When the recoil ejection of F from the surface of initially bare α-Al2O3(0001), then modified (added HF: 0.7 per nm²) (T = 0 K, cell area A = 1.37 nm², E_recoil = 8.389 eV, outward and ⊥ surface, outermost F bound to 1 surface Al, single trajectory) is calculated with r2SCAN molecular dynamics (remark: the fragment may still share charge with the slab where its flight was stopped), the fluorine height increase Δh at 6.05 fs is 0.54 angstrom, the fluorine height increase Δh at 13.03 fs is 1.07 angstrom, the fluorine height increase Δh at 19.8 fs is 1.51 angstrom, the fluorine height increase Δh at 28.77 fs is 2.02 angstrom and the fluorine height increase Δh at 39.27 fs is 2.54 angstrom.